HSE06 on r²SCAN geometries gives an H atom (neighbours Zn at 1.82 Å (which has 3 O), In at 1.90 Å (4 O); nearest O at 2.58 and 2.73 Å) at an O vacancy holding one H (charge +1; as H on metal; the missing O was bonded to 1 In, 1 Ga and 1 Zn; nearest metals Zn at 1.9 Å, In at 2.1 Å, Ga at 2.7 Å, Zn at 3.4 Å and Zn at 3.4 Å) in low-density a-InGaZnO4 model with ρ = 5.53 g·cm⁻³ (remark: such values missed their lab check, which had only other elements; a learned potential made the glass; includes a lasting rearrangement of the glass) a NQCC C_Q for ²H of 0.051 MHz and an asymmetry parameter of the nuclear quadrupole interaction of 0.24.